{"formula": "zinc-blende CdTe", "sg": "F-43m", "case": "Na on Cd's site next to interstitial H, charge 0, atom: Te with 1 H at 1.66 Å and 3 Cd at 2.92 Å, 1.7 Å from the defect", "xc": "PBEsol ΔSCF on r²SCAN geometries", "remark": "such values missed their lab check, which had only other elements", "Te 3d core-electron binding energy shift (ΔCEBE) relative to the pristine lattice [eV]": 0.82}